DFT results

compound & system & theory & remark & thermochemical threshold energy at 0 K [eV] \\
\hline
gas-phase dissociative electron attachment e⁻ + Zn(NEt2)2 → Zn(NEt2) + NEt2⁻ & - & ωB97M-V//ωB97X-D3(BJ) & not checked against measurements & 2.49 \\
dissociative (e,2e) reaction of gas-phase HfOCl2 leading to neutral HfCl2 and the O⁺ ion & - & PBE0-D3(BJ)//ωB97X-D3(BJ) & not checked against measurements & 20.99 \\
gas-phase dissociative electron attachment e⁻ + Cu(allyl)2 → Cu(allyl) + allyl⁻ & - & ωB97M-V//ωB97X-D3(BJ) & not checked against measurements & 0.90 \\
F atom elimination from C5F10O upon gas-phase electron capture to leave the (CF3)2CFC(O)CF2⁻ anion & parent molecule: perfluoro(3-methyl-2-butanone) & ωB97M-V//ωB97X-D3(BJ) & not checked against measurements & 2.19 \\
the gas-phase dissociative electron attachment e⁻ + VCl → V⁻ + Cl & - & B2GP-PLYP-D3(BJ)//ωB97X-D3(BJ) & not checked against measurements & 3.85 \\
the gas-phase dissociative electron attachment e⁻ + Ru(O)H2 → RuH2 + O⁻ & - & ωB97M-V//ωB97X-D3(BJ) & not checked against measurements; unsure, as CCSD(T) disagrees & 3.36 \\
gas-phase dissociative electron attachment e⁻ + InMe(OMe)2 → In(OMe)2⁻ + CH3 & - & PBE0-D3(BJ)//ωB97X-D3(BJ) & not checked against measurements & 0.03 \\
gas-phase dissociative electron attachment e⁻ + SnMe3(OPh) → SnMe3 + OPh⁻ & - & ωB97M-V//ωB97X-D3(BJ) & not checked against measurements & 0.75 \\
dissociative ionization of gaseous Co(SiH3) to Co + SiH3⁺ + 2 e⁻ by electron impact & - & ωB97M-V//ωB97X-D3(BJ) & not checked against measurements & 10.65 \\
the gas-phase ion-pair formation e⁻ + VOF2 → VOF⁺ + F⁻ + e⁻ & - & PBE0-D3(BJ)//ωB97X-D3(BJ) & not checked against measurements & 11.08 \\
gas-phase ion-pair formation e⁻ + CoCp(CO) → Co(CO)⁺ + Cp⁻ + e⁻ & - & r²SCAN-D4//ωB97X-D3(BJ) & not checked against measurements & 9.46 \\
gas-phase reaction e + SiH → H⁺ + Si + 2e & - & PBE0-D3(BJ)//ωB97X-D3(BJ) & not checked against measurements & 16.61 \\
gas-phase dissociative electron attachment e⁻ + MgHEt → MgH + C2H5⁻ & - & PBE0-D3(BJ)//ωB97X-D3(BJ) & not checked against measurements & 2.61 \\
the gas-phase dissociative electron attachment e⁻ + CH2NHMe → CH3NHCH + H⁻ & parent molecule: methylaminomethyl radical & ωB97M-V//ωB97X-D3(BJ) & not checked against measurements & 2.20 \\
SiH3CH2CH2SiH2⁺ formation from gas-phase (CH2SiH3)2 (e⁻ + (CH2SiH3)2 → SiH3CH2CH2SiH2⁺ + H + 2e⁻) & parent molecule: 1,4-disilabutane & CCSD(T)//ωB97X-D3(BJ) & not checked against measurements & 10.20 \\
the gas-phase dissociative electron attachment e⁻ + ZnMe(NSi2H6) → ZnMe⁻ + NSi2H6 & - & ωB97M-V//ωB97X-D3(BJ) & not checked against measurements & 3.27 \\